Calculated properties

PBE0 gives a molybdenum substitutional on cadmium in chalcopyrite cadmium silicon diarsenide (space group I-42d) (substituted fraction x = 1/8) a computed gap between the highest occupied and lowest unoccupied levels of 1.689 eV.
rev-vdW-DF2 predicts that a neutral Te vacancy (site 1 of 4) in Sn2Ge3SeTe4 (space group Cm) (30-atom cell) has a computed gap between the highest occupied and lowest unoccupied levels of 0.000 eV.